First-principles data

Compound & Symmetry & Case & Functional & Remark & Result \\
\hline
gaseous C2N2⁻ & - & doublet, anion of: cyanogen & ωB97X-D3(BJ) & - & bond length r(C-N) 1.193 angstrom; d(C–C) 1.386 angstrom \\
gas-phase ion-pair formation e⁻ + EtSH → C2H5⁺ + SH⁻ + e⁻ & - & parent molecule: ethanethiol & PBE0-D3(BJ)//ωB97X-D3(BJ) & not checked against measurements & thermochemical threshold at 0 K 9.03 eV \\
individual iridium atom adsorbed on the (110) surface of tungsten under an equibiaxial compressive strain of 1.5% & - & - & r2SCAN+rVV10 & this method missed its lab check on metal adatoms & atomic adsorption energy with respect to the isolated atom (negative means binding) -7.818 eV \\
niobium- and nitrogen-doped tetragonal Hf$_{0.5}$Zr$_{0.5}$O$_{2}$ (space group P42/nmc) with Nb on 6.25% of the cation sites and N on 3.12% of the anion sites & - & fully relaxed, single Hf$_{15}$Zr$_{15}$Nb$_{2}$O$_{62}$N$_{2}$ SQS & r2SCAN+rVV10 & - & average Born effective charge of Nb 5.85 e; average Born effective charge of Hf 5.37 e; average Born effective charge of Zr 5.42 e; average Born effective charge of O -2.70 e; average Born effective charge of N -3.14 e \\
β-Si3N4 & P63/m & B on Si's site next to Ti on Si's site, charge -1, Cs symmetry, atom: the defect's B, with 4 N as neighbours & DFT-r2SCAN & - & ω$_{E}$ (stiffest axis, all other atoms clamped) 732 1/cm; Einstein-oscillator wavenumber ν̃_E for one atom vibrating along its second-stiffest axis in an otherwise rigid lattice 728 1/cm; Einstein wavenumber along the softest principal axis (all other atoms fixed) 612 1/cm \\
parallel-stacked HfSe$_{2}$ (top)/ZrSe$_{2}$ (bottom) bilayer in the AbC AbC configuration & - & stacking sequence read from the bottom up, capital letters denote anions, lattice-matched by strain & rev-vdW-DF2 in Quantum ESPRESSO on VASP's geometries & not checked against measurements & electrostatic potential difference (vacuum above minus vacuum below) 54.4 mV \\
HfZrO4 & Pc & C on O's site next to N on O's site, an ordered alloy, in its lowest form at each charge & DFT-r2SCAN & not checked against measurements & charge-state transition level (0/+1) referenced to the VBM 2.79 eV; pressure coefficient of ε(+1/0) − E$_{V}$ -14 meV/GPa; pressure coefficient of the (+1/0) transition level relative to the conduction band, as depth below the CBM 27 meV/GPa \\
dissociation step MoO$_{2}$(NH$_{3}$)(ad) → MoO$_{2}$(ad) + NH$_{3}$(ad) on β-Mo$_{2}$N(001) with mixed Mo/N termination & - & - & r2SCAN+rVV10//rev-vdW-DF2 & the same calculation in rev-vdW-DF2 missed its lab check & activation energy from the adsorbed reactant 0.69 eV \\
β-gallium sesquioxide & - & C-on-O substitution, charge +4, at a 4-fold site of Ga and a 3-fold site of O, C1 symmetry, local vibrational mode: the highest of 3 found about its light atoms & HSE06 at r2SCAN's lattice & its lab check passed, but had no case like this; further local modes may be missing & harmonic frequency calculated in the 80-atom host supercell with one k-point 1467 1/cm \\
aluminium nitride & - & complex formed by an interstitial H atom and a vacancy on the N sublattice, charge -1, spin 1/2, about C1 symmetry, nucleus: H with 2 Al at 1.64 to 1.65 Å, part of the defect, 3.28 Å from the atom with the most spin & r2SCAN on HSE06 geometries & - & isotropic hyperfine constant a of the ¹H nucleus 1.77 MHz; T(¹H) (A∥ = A$_{iso}$ + 2T) -2.88 MHz; spin density integrated over the atom's Voronoi cell 0.035 electrons \\
gas-phase reaction As(OiPr)3 + H2O → As(OH)(OiPr)2 + iPrOH & - & - & transition-state theory on CCSD(T)//PBE0-D3(BJ) & not checked against measurements; the barrier from the reactants' complex may be much higher & log10 of the pseudo-first-order rate coefficient (s⁻¹) at 200 °C under 100 Pa of the co-reactant -10.0; log10 of the pseudo-first-order rate coefficient (s⁻¹) at 300 °C under 100 Pa of the co-reactant -8.0; log10 of the pseudo-first-order rate coefficient (s⁻¹) at 400 °C under 100 Pa of the co-reactant -6.5 \\
SiMe2(NMe2)2 adsorbed on a free monolayer of MoS2, with one top S in 16 missing & - & 0.72 intact molecules per nm² & HSE06-D3//r2SCAN+rVV10 & not checked against measurements & adsorption energy (negative if bound) -0.86 eV \\